- intermetallic Y3Ni2Sn7 (space group No. 65): r2SCAN meta-GGA unscreened Drude ħω_p 3.50 eV, minimum Drude plasma frequency over polarization directions 2.70 eV, energy of the lowest plasmon mode 13.78 eV, plasmonic figure of merit −ε′/ε″ at 633 nm 0.19, fraction of incident sunlight absorbed by an opaque specimen 37 %, daylight transmission at 10 nm thickness 21 %
- Mg2PdGa (space group P63/mmc): r2SCAN meta-GGA unscreened Drude ħω_p 5.94 eV, minimum Drude plasma frequency over polarization directions 3.49 eV, energy of the lowest plasmon mode 14.13 eV, plasmonic figure of merit −ε′/ε″ at 633 nm 0.16, fraction of incident sunlight absorbed by an opaque specimen 36 %, daylight transmission at 10 nm thickness 26 %